## gamma-Si3N4 [Fd-3m], +1.6% biaxial strain in the (110) plane
BLYP results
mean electron effective mass: 0.39 electron masses
expt.: Si3N4 (amorphous): electron mass = 0.5 m_e (film, approximate value)